WSi2 (I4/mmm), Si on W's site at the stacking fault on (110), with a shift of 1/4[1-11] by DFT-r2SCAN => Q_Bader(Si), far from the fault 0.03 e, relaxation volume at a bulk-like site far from the fault plane 3.4 Å³
amorphous SiO₂ surface with Si-CH₃ species at an areal density of 4.1 nm⁻², surface Si atom (bonded to 4 O, and to F of the adsorbate; 3.3 Å below the adsorbate-free surface's top heavy atom) beside adsorbed atomic F, θ = 0.69 nm⁻² by r²SCAN on r²SCAN+rVV10 geometries (remark: one small patch, and a learned potential made the glass; at best metastable, as a reacted form is lower) => Si Bader charge (ground state) 3.27 e, Si Bader charge (core-hole state, incl. hole charge) 3.52 e
NH₂- and H-passivated Si(100)-2×1 (one of each per dimer, NH₂ lining one side of the row and H the other), surface Si atom (bonded to N and Si, and to F and N of the adsorbate; 0.4 Å below the adsorbate-free surface's top heavy atom) beside reacted NF3 (split into N (on Si) and 3 × F (on Si)), θ = 0.85 nm⁻² by r²SCAN on r²SCAN+rVV10 geometries (remark: other products may be lower) => Si Bader charge (ground state) 2.35 e, Si Bader charge (core-hole state, incl. hole charge) 2.00 e
ZrN (Fm-3m), Si dopant at an N lattice site, cation-plane coherent TB on (111), by DFT-r2SCAN => net atomic charge of Si from Bader analysis, site nearest the fault plane -1.68 e, d_NN(Si), site closest to fault plane 2.444 angstrom, Q_Bader(Si), far from the fault -1.73 e, nearest-neighbor distance of Si far from the fault 2.437 angstrom, relaxation volume at a bulk-like site far from the fault plane 13.8 Å³